{"compound": "RuAl", "space_group": "Pm-3m", "system": "free-standing 1.48 nm thick (110) film, 7 atomic layers, 300 K, current along [1-10]", "method": "DFT-r2SCAN", "remark": "not checked against measurements; magnetic here, unlike the bulk, perhaps spuriously; functionals differ widely on its moments", "G_ball/W (ΔEF = -0.2 eV) [G₀/nm]": 19.0, "G_ball/W (ΔEF = -0.1 eV) [G₀/nm]": 17.7, "G_ball/W (ΔEF = +0.1 eV) [G₀/nm]": 15.4, "G_ball/W (ΔEF = +0.2 eV) [G₀/nm]": 14.2}
{"compound": "aqueous etching reaction in which HF acts with HCl to split the Si–N bond of SiF3-NHSiH3 (a model cluster for Si3N4)", "system": "3 further explicit waters, etchant at 1 mol/L, its parts already together, associative path", "method": "ωB97M-V/SMD//B3LYP-D4", "remark": "this method missed its lab check; ωB97M-V's Si-N barriers are far below those from measured etch rates", "Gibbs free energy barrier at 25 °C (largest rise from the reactants or any preceding minimum) [kJ mol⁻¹]": 61.7, "log10(k_Eyring/s⁻¹) per bond at 25 °C with 1 mol/L pre-associated etchant": 2.0}
{"compound": "the reaction AlCpCl* → AlCl* + (Cp)* on Al-terminated Al3Ta(110)", "method": "rev-vdW-DF2", "remark": "this method puts whole depositions too far uphill", "reaction energy for separately adsorbed reactants and products [eV]": 0.52}
{"compound": "atomic P adsorbed on Si-terminated IrSi(011) (axes b < a < c)", "system": "1.57 nm² cell", "method": "optB88-vdW//rev-vdW-DF2", "remark": "not checked against measurements; the surface itself rearranges; lies above a mixture of thinner and denser layers in rev-vdW-DF2", "average formation energy per adsorbate with respect to PH3 and H2 gases, 11.4 adsorbates/nm² [eV]": -0.74}